According to LDA, C1 Cu3 (R-3c, rhombohedral) (remark: doubtful: it includes the strain energy of another functional's geometry) has a formation energy of 0.6 eV/atom. At the HSE06 level, Ca1 In1 O1 Sr2 (P4/mmm, tetragonal) shows a formation energy of -1.4 eV/atom. According to r²SCAN, RbPtO6I (P312) has a formation energy of -0.8 eV/atom. At the PBEsol level, Al2InSe2S2 (Cm) shows a formation energy of -0.7 eV/atom.